* EtSH adsorbed on Si(111), with one H on each top Si atom, not dissociated, surface concentration 0.87E14 cm-2: HSE06-D3//r2SCAN+rVV10 (remark: not checked against measurements) binding energy to the surface (negative if bound) -0.34 eV
* amorphous In-Ga-Zn oxide (In:Ga:Zn = 2:3:1), In atom (bonded to 6 O at 2.08 to 2.28 Å), defect-free, quenched sample 2: LAK on r2SCAN geometries (remark: such values missed their lab check, which had only other elements; a learned potential made the glass) QCC C_Q for In-115 188 MHz
* amorphous gallium zinc oxide (Ga:Zn = 1:1 in atomic ratio) with interstitial hydrogen, hydroxyl form, q = +1, O bound to Ga/Zn at 1.83/1.97 Å, next-closest O to H 1.66 Å away: r²SCAN (remark: a learned potential made the glass; this method's wavenumbers just missed their lab check) ω(O-H), harmonic stretch 3058 cm-1, r(O–H) 0.997 Å, Bader atomic charge of H 0.64 e
* non-crystalline TiO2 with 4.1 surface OH groups per square nanometer, reaction C2H5O* + H2O → EtOH + OH* at a full inhibitor layer of ethanol (bound by EtOH + OH* → C2H5O* + H2O; 4.1 per nm²), A = 1.46 nm², P = 10 Pa: transition-state theory on HSE06-D3(BJ)//r2SCAN+rVV10 (remark: r2SCAN+rVV10 missed its lab check on layers' densities and losses; one patch of a glass that a learned potential made; the loss may only thin the layer) log10 of the site-normalised net rate (s⁻¹) at 150 °C, parallel reactions not considered 0.3, log10 of the site-normalised net rate (s⁻¹) at 250 °C, parallel reactions not considered 0.3, log10 of the site-normalised net rate (s⁻¹) at 350 °C, parallel reactions not considered 0.4, log10 of the site-normalised net rate (s⁻¹) at 450 °C, parallel reactions not considered 0.5
* polar o-Hf0.5Zr0.5O2 with 6.25% of the cations replaced by Sc and 1.56% of the O sites left vacant as compensation, (001) film, in-plane biaxial strain -3%, a single quasi-random Hf15Zr15Sc2O63 configuration: r2SCAN+rVV10 (remark: not checked against measurements) a-axis lattice constant 5.084 Å, cell length b 4.889 Å, cell parameter c 5.179 Å
* MgO, point defect Y_{Mg}, defects of charge +1 at 1 × 10²⁰ cm⁻³, no scattering by free electrons or holes: PBEsol (partly with r2SCAN force constants) + T-matrix and Boltzmann transport (remark: the same calculation in r2SCAN missed its lab check on dopants that give free carriers; the defect's scattering is probably a little low) lattice thermal conductivity at room temperature with defect scattering from force-constant changes only 45.4 W m-1 K-1
* single S adsorbate per surface cell on the (110) surface of CsCl-type NiAl, A = 93 Å² per surface cell: r²SCAN (remark: not checked against measurements) k∥-conserving fraction of electron reflection 0.69, proportion of electrons scattered into another band on reflection 0.10
* gaseous CrOCl2, name: dichlorooxochromium: r2SCAN-D4//ωB97X-D3(BJ) (remark: not checked against measurements) vertical ionization energy 10.19 eV, adiabatic ionization potential 10.04 eV, vertical first electron affinity 2.15 eV, AEA 2.60 eV, anion vertical detachment energy 2.92 eV
* fcc Cu(111) / 3 atomic planes of Ta-terminated rock-salt TaN(111) / hcp Ru(0001) junction, written from the bottom layer up, lattice-matched with 13:9:12 surface cells, strains up to 1.4%, close-packed rows misoriented by 14° at the lower interface and 30° at the upper: GGA-PBEsol (remark: the same calculation in r2SCAN missed its lab check; an idealized interface) work of adhesion of the interface between the lower Cu and the TaN layer 4.25 J m-2, work of adhesion between the TaN and the upper Ru 5.88 J m-2
* amorphous mixed oxide of indium, gallium and zinc in the atomic proportions 4:1:1, O atom (bonded to 3 In; to 3 In and 1 Zn without the defect; 3.92 Å from the defect) at an O vacancy holding two H (charge 0; as two H on metals; the missing O was bonded to 3 In and 1 Zn; nearest metals In at 2.1 Å, In at 2.1 Å, In at 2.1 Å, In at 3.3 Å and In at 3.8 Å): r²SCAN (remark: not checked against measurements; a learned potential made the glass; includes a lasting rearrangement of the glass; with the core hole its sign may differ) initial-state chemical shift of the O 1s binding energy from its mean in the defect-free film -0.14 eV, change in the atom's initial-state O 1s binding energy on introducing the defect -0.56 eV
* amorphous In-Zn oxide (In:Zn = 1:5), Zn atom (bonded to 4 O; 2.39 Å from the defect) at interstitial H (charge -1; as a hydroxyl; nearest metals Zn at 2.3 Å, Zn at 2.4 Å, Zn at 2.4 Å, Zn at 2.5 Å and In at 2.8 Å): r²SCAN (remark: not checked against measurements; a learned potential made the glass; it may ionize in a larger cell; metals trap two of the electrons, and in HSE06 such forms are almost never as stable as charge +1; without the cell's charged background, about 0.2 eV higher per unit of positive charge; with the core hole its sign may differ) initial-state chemical shift of the Zn 1s binding energy from its mean in the defect-free film 0.08 eV, change in the atom's initial-state Zn 1s binding energy on introducing the defect -0.24 eV
* ZnEt2 adsorbed on Si0.5Ge0.5(100), with OH on each dimer's Si and H on its Ge, on alternate sides of the row, not dissociated, surface concentration 0.82E14 cm-2: rev-vdW-DF2//r2SCAN+rVV10 (remark: not checked against measurements; one random arrangement of the alloy; at best metastable, as a reacted form is lower in r2SCAN+rVV10) binding energy to the surface (negative if bound) -0.66 eV
* dissociative electron capture by gaseous CrBr4 to give CrBr3⁻ and atomic bromine: CCSD(T)//ωB97X-D3(BJ) (remark: not checked against measurements; a large triples correction) 0 K thermochemical threshold energy -1.83 eV
* AlTiN2 (I41/amd), point defect Zn_{Ti}, atomically ordered alloy: RPBE on r2SCAN geometries (remark: not checked against measurements) Zn impurity formation energy, referenced to bulk Zn and bulk Ti 3.30 eV
* S at the coincidence interface of Rh(111) with bcc Ta(110), one solute atom per 0.75 nm², matched at 6:5 surface cells, rotated by 19.5°, Ta strained by -0.4% and -2.4%: r²SCAN (remark: not checked against measurements; an idealized interface, with no sites tried inside the Ta) energy change on moving the solute from a substitutional site in bulk Rh to the most stable segregation site -0.98 eV
* HfO2(-111) (monoclinic, chlorinated, terminal Cl 2.3/nm², bridging Cl 6.9/nm²), reaction Cl* + BuSH → SBu* + HCl (BuSH = butanethiol), A = 1.31 nm², P = 10 Pa: transition-state theory on HSE06-D3(BJ)//r2SCAN+rVV10 (remark: r2SCAN+rVV10 missed its lab check on sticking probabilities; includes the strain of a crowded layer) log10 of the site-normalised net rate (s⁻¹) at 150 °C, parallel reactions not considered -14.4, log10 of the site-normalised net rate (s⁻¹) at 250 °C, parallel reactions not considered -12.0, log10 of the site-normalised net rate (s⁻¹) at 350 °C, parallel reactions not considered -10.3, log10 of the site-normalised net rate (s⁻¹) at 450 °C, parallel reactions not considered -9.1
* gas-phase electron-impact dissociative ionization IrF(NH2) + e⁻ → F⁺ + Ir(NH2) + 2e⁻: PBE0-D3(BJ)//ωB97X-D3(BJ) (remark: not checked against measurements; a ground state's spin is unsure) 0 K thermochemical threshold energy 22.07 eV
* isolated system of one neutral phosphorus atom and one neutral hafnium atom, lowest-lying state found, measured from the free-atom dissociation limit: scalar-relativistic CCSD(T) (remark: not checked against measurements; lacks spin-orbit coupling, which matters here) interaction energy ΔE_int at 1.8 Å -0.248 eV, interaction energy ΔE_int at 2 Å -3.040 eV
* Al2Au (Fm-3m), CaF2-type, under pure shear stress on (001) along [100]: GGA-PBEsol Cauchy shear stress τ under 1.4% shear deformation 0.69 GPa, Cauchy shear stress τ under 3.5% shear deformation 1.68 GPa, Cauchy shear stress τ under 7% shear deformation 3.11 GPa, Cauchy shear stress τ under 8.8% shear deformation 3.45 GPa, Cauchy shear stress τ under 9.6% shear deformation 3.47 GPa
* monoclinic Hf0.5Zr0.5O2, space group P21/c, doped with aluminum (6.25% of cation sites) and containing 1.56% compensating oxygen vacancies, +1% biaxial strain relative to the polar phase's (111) plane, lowest-energy orientation for this phase, one Hf15Zr15Al2O63 SQS cell: r2SCAN+rVV10 (remark: the monoclinic phase is strongly distorted) effective coordination of Al atoms 5.1, mean bond length around Al 1.911 Å, effective coordination of Hf atoms 6.2, mean bond length around Hf 2.114 Å, effective coordination of Zr atoms 6.0, mean bond length around Zr 2.121 Å
* the gas-phase ion-pair formation e⁻ + C2HCl3 → CHClCCl⁺ + Cl⁻ + e⁻, parent molecule: trichloroethylene: ωB97M-V//ωB97X-D3(BJ) (remark: not checked against measurements) 0 K thermochemical threshold energy 8.81 eV
* α-quartz SiO2 (P3221), interstitial Fe, net spin 4 μB at charge 0 and 3 μB at charge -1: r²SCAN (remark: the spin is unsure; one vibration describes it poorly; such values missed their lab check) Huang–Rhys factor for lattice relaxation after the charge-state change -1 → 0, evaluated in charge state 0 42, ħω_eff, charge state q = 0, along the 0/-1 configuration coordinate 31 meV, Huang–Rhys factor for lattice relaxation after the charge-state change 0 → -1, evaluated in charge state -1 26, ħω_eff, charge state q = -1, along the 0/-1 configuration coordinate 33 meV, emission FWHM at 0 K for hole capture in charge state -1 0.51 eV
* gas-phase dissociation AlMe3(PH3) → AlMe2(PH3) + CH3: ωB97M-V//ωB97X-D3(BJ) (remark: not checked against measurements) D_0 3.67 eV
* clean Ru(0001) surface, reaction Hf(NEtMe)4 → Hf(NEtMe)3* + NEtMe* (Hf(NEtMe)4 = tetrakis(ethylmethylamido)hafnium) at a full inhibitor layer of butanal (bound by butanal → C4H7O* + ½ H2; 3.8 per nm²), A = 1.57 nm², P = 10 Pa: transition-state theory on rev-vdW-DF2//r2SCAN+rVV10 (remark: not checked against measurements; from a constrained structure, not a true saddle; the inhibitors move aside, over an unknown barrier; with estimated vibrations) log10(k/s⁻¹) from the adsorbed state at 250 °C -14.2
* Si2N2O (amorphous, surface groups per nm²: 1.7 NH2, 3.4 OH, 3.4 NH), etch step (*NH)2(*O)SiF + HF(g) → (*NH)(*O)SiF2 + *NH2 (HF breaking the Si-N back bond), Si site with initial bond lengths Si–F 1.59 Å, Si–O 1.64 Å, Si–N 1.69 and 1.71 Å, 1.71 Å bond cleaved, 1.18 nm² cell: r2SCAN+rVV10 (remark: its edge-sharing tetrahedra may be unusually reactive; one patch of a glass that a learned potential made; one site of one small amorphous model; the surface is metastable, as it has a lower form) change Δp in the outward component of the cell's electric dipole moment from the starting surface to the final state with products adsorbed 0.03 e Å
* AlN, layered hexagonal, buckling suppressed by constraint, Zr dopant on 12.5% and compensating V_cation on 4.17% of cation sites, zero stress, one Al40Zr6N48 special quasirandom structure (SQS): r2SCAN+rVV10 crystal volume per cation-sublattice site 20.66 Å3, ratio of lattice constants c/a 1.270
* H-transfer step from adsorbed CH3CH2OH to the Co(0001) surface, CH3CH2OH* → CH3CH2O* + H*: harmonic transition-state theory on rev-vdW-DF2 (remark: this method missed its lab check on barriers) log10 of the rate constant of the forward reaction in s⁻¹ at 200 °C 6.7, log10 of the rate constant of the forward reaction in s⁻¹ at 300 °C 7.8, log10 of the rate constant of the forward reaction in s⁻¹ at 400 °C 8.6, log10 of the reverse rate constant in s⁻¹ at 300 °C, per site at unit coverages 0.4, log10 of the reaction probability per gas-surface collision at 300 °C -3.2
* gas-phase reaction Cr(vtms)(CO)5 → Cr(CO)5 + SiMe3(vinyl), vtms: vinyltrimethylsilane: ωB97M(2)//PBE0-D3(BJ) (remark: this method missed its lab check) BDE_298 143.7 kJ/mol
* SiH3(NMe2) adsorbed on a free sheet of graphene, coverage 0.77 per nm², intact: r2SCAN+rVV10 net Bader charge of the adsorbate 0.01 e, adsorbate-induced work function change -0.03 eV
* HfZrO4 (Pc), vacancy of O, on the O site with 2 Hf + 2 Zr neighbours at a mean 2.19 Å, net spin 1 μB at charge -1 and 0 μB at charge -2: r²SCAN (remark: one charge would lose its carrier to a band; such energies were too low in their lab check) vertical photoionisation energy for electron release from charge state -2 0.67 eV
* isolated system of one neutral gallium atom and one neutral silver atom, lowest-energy electronic solution found, head-on encounter, energy as ECM: scalar-relativistic Hartree-Fock (remark: not checked against measurements) r_min(E = 1000 eV) 0.625 Å, r_min(E = 3000 eV) 0.4531 Å
* fragmentation of adsorbed Nb(CH3)2 into Nb(CH3) and CH3 adspecies on Si-terminated NbSi2(10-12): harmonic transition-state theory on r2SCAN+rVV10//rev-vdW-DF2 (remark: the same calculation in rev-vdW-DF2 missed its lab check on barriers; a bond is so stretched that an adsorbate may be little more than its pieces) log10 of the rate constant of the forward reaction in s⁻¹ at 200 °C 12.0, log10 of the rate constant of the forward reaction in s⁻¹ at 300 °C 12.3, log10 of the rate constant of the forward reaction in s⁻¹ at 400 °C 12.4